Simulation summary

compound & space group & system & theory & remark & result \\
\hline
MnPd₃Ga₂(110) & P4/mmm & 6.6 Å slab & PBEsol & doubtful & density of states within about 0.2 eV of the Fermi level 0.488 states/eV per atom \\
BaCaSi(100) & Pnma & 16.9 Å slab & HISS+SOC & - & calculated smallest direct gap 0.287 eV \\
Rh4ZnGe2 & P4/mmm & neutral Rh vacancy, 28-atom cell, from the pure elements & PBEsol & - & formation energy 1.43 eV \\
Hf3TiSe6Te2 & P2/m & Sb substituting for Se (next to 3 Hf), 1 in 24 & HSE12s & - & density of states within about 0.4 eV of the Fermi level 0.160 states/eV per atom \\
GdSbO₄ & P2/c & - & SevenNet-0 (machine-learned potential) & - & volume 13.4 Å³ per atom \\
AuAg2In & I-4m2 & (100) surface, 6.3 Å film & HISS & - & work function 4.28 eV \\
YAlSi & P31m & - & LDA & - & density of states within about 0.4 eV of the Fermi level 0.422 states/eV per atom \\
Fe4Ru8MgInGa2 & I4/mmm & - & PBEsol & - & volume 13.4 Å³ per atom \\
corundum-type titanium(III) oxide & R3̄c & Sn_{Ti}, 1 of 16 replaced & r2SCAN & - & substitution energy 5.85 eV \\
Fe5Ge3 & C2/c & Co substituting for Fe (site 1 of 3), 1 in 20 & PBEsol & - & substitution energy -0.14 eV \\
EuRu₂P₂ & I4/mmm & neutral P_{Ru}, 25-atom supercell, referenced to the pure elements & HSE06 & doubtful: it includes the strain energy of another functional's geometry & formation energy 3.68 eV \\
Ir2Ni & I4/mmm & - & PBEsol & - & calculated band gap 0.00 eV \\
1T-TiTe2 & P-3m1 & Ta substituting for Ti, 1 in 9 & vdW-DF3-opt1 & - & substitution energy 1.23 eV \\
TbB6 & Pm-3m & - & optPBE-vdW & - & calculated band gap 0.00 eV \\
Mo₆PtNi & P4/mmm & Nb_{Mo} (next to 8 Mo and 4 Ni), 1 of 24 replaced & SG4 & - & density of states within about 0.4 eV of the Fermi level 0.919 states/eV per atom \\
SrAgTeF(100) & P4/nmm & 10.7 Å slab & PET-MAD-S 1.6+D3(BJ) (machine-learned potential) & - & surface energy 0.80 J/m² \\
MgMnAu₂(110) & Fm3̄m & 9.0 Å slab & PBEsol & - & spin polarisation near the Fermi level -17.41 %; largest spin moment on one atom 4.088 μB \\
AsTe₂ & C2/m & - & HSE06 & - & calculated gap between filled and empty levels 0.000 eV \\
PtAs & P3̄m1 & neutral V_{As}, As-rich limit, 36-atom supercell & rev-vdW-DF2 & doubtful: it includes the strain energy of another functional's geometry & formation energy 1.71 eV \\
Hf₅Ga₂N₃ & R3̄m & neutral V_{Ga}, 40-atom supercell, referenced to the pure elements & BEEF-vdW & doubtful: it includes the strain energy of another functional's geometry & formation energy 2.91 eV \\
V₂Pd₅(110) & C2/c & 8.7 Å slab & HSE06 & - & calculated band gap 0.00 eV \\
Cu₂InBi₂Se₂O₄ & I4/mmm & Fe_{Bi}, 1 of 8 replaced & HSE06 & - & density of states within about 0.4 eV of the Fermi level 0.162 states/eV per atom; spin polarisation near the Fermi level -0.12 %; net spin moment of the cell 3.016 μB; largest spin moment on one atom 2.693 μB \\
TaMo₆(0001) & R3̄m & 19.1 Å slab & vdW-DF2 & doubtful: it includes the strain energy of another functional's geometry & surface energy 2.64 J/m² \\
cubic calcium fluoride & - & Ce_{Ca}, 1 of 8 replaced & rMS-RPBEl & - & net spin moment of the cell 1.926 μB; largest spin moment on one atom 1.439 μB \\
TlCdInBr₆(112̄0) & P312 & 10.5 Å slab & SG4 & - & calculated band gap 2.94 eV \\
Mg₂PtPd & Cmmm & Ni_{Pt}, 1 of 8 replaced & HSE06 & - & substitution energy 1.69 eV \\
Ta₂Ni₃Zn(101̄0) & P6₃/mmc & 8.4 Å slab & HSE06 & - & work function 4.31 eV \\
potassium tantalate (KTaO₃) & R3̄ & (112̄0) slab, 10.9 Å slab & MS0 & - & electron affinity 1.71 eV \\
Ti₆PdBi & Pm3̄ & Sb_{Bi}, 1 of 4 replaced & HSE06 & - & density of states within about 0.4 eV of the Fermi level 0.674 states/eV per atom \\
Cs₂LiIrBr₆ & P3̄m1 & Se_{Br}, 1 of 18 replaced & HSE06 & - & lattice constant a 7.677 Å; lattice constant c 6.537 Å; mean distance from the doped site to its 2 nearest neighbours 2.524 Å; change in volume per atom 0.225 % \\
Zr5NbC5 & C2/m & - & r2SCAN & - & volume 13.8 Å³ per atom \\
Nb2CN & P63/mmc & - & r2SCAN & - & lattice constant a 3.123 Å; lattice constant c 10.62 Å \\